1. Pb6CdSTe6 in No. 160, (0001) in-plane biaxial strain of +0.75%: r²SCAN (remark: without LO-TO splitting) highest zone-center phonon frequency 186 cm⁻¹
2. LiKSO4 in No. 82: r2SCAN+D3(BJ) (remark: without LO-TO splitting) highest zone-center phonon frequency 1131 cm⁻¹